{"compound": "(112) ordered MgSe0.5S0.5 surface", "space_group": "P-4m2", "method": "r2SCAN+rVV10", "ionization potential [eV]": 6.48}
{"compound": "(131) Ti3ZnO surface", "space_group": "Cmcm", "method": "r2SCAN", "surface energy [J/m²]": 2.04}
{"compound": "Gd2Pt2Cd", "space_group": "P4/mbm", "method": "r2SCAN", "remark": "the magnetic order is undecided", "largest atomic moment [μB]": 7.07, "magnetisation [T]": 0.00, "size of the spin polarisation at Fermi level [%]": 0.00, "lead of parallel spins over the best other order [meV per magnetic atom]": -2}
{"compound": "Y5ScN6", "space_group": "C2/m", "system": "(10-1) surface", "method": "r2SCAN+rVV10", "surface energy [J/m²]": 1.33}
{"compound": "Zr4TaC4", "space_group": "I4/m", "method": "r2SCAN", "density [g/cm³]": 7.81, "energy above competing phases [meV/atom]": 73, "cohesive energy [eV/atom]": 7.66, "states at Fermi level [per eV per atom]": 0.44}
{"compound": "Ba6La2In4O15", "space_group": "Cc", "method": "r2SCAN", "electronic permittivity": 4.08, "lowest optical vibration at Γ [cm⁻¹]": 33, "highest vibration at Γ, with the longitudinal shift [cm⁻¹]": 649}
{"compound": "pyrochlore Nd2Zr2O7", "method": "a search for hops corrected in HSE06 (with a learned potential, which alone relaxed some or all structures)", "migration barrier for interstitial Cu along the easiest path, by HSE06 [eV]": 1.395}
{"compound": "Ag16PtSn7Te16Se8", "space_group": "Pm", "method": "HSE06", "calculated band gap [eV]": 0.29}
{"compound": "Rb2PtTe2", "space_group": "Immm", "method": "r2SCAN", "electronic permittivity by r2SCAN": 6.17}
{"compound": "(10-1) RuGe2 surface", "space_group": "C2/m", "method": "RPBE", "work function [eV]": 4.35}
{"compound": "(010) Hg2ZnTe3 surface", "space_group": "Cc", "method": "HSE06, as a correction to r2SCAN+rVV10", "ionisation energy by HSE06 [eV]": 5.36, "electron affinity by HSE06 at the most stable face [eV]": 4.70}
{"compound": "Sc7As2Te2", "space_group": "Imm2", "method": "r2SCAN", "shear modulus [GPa]": 46, "Young's modulus [GPa]": 116}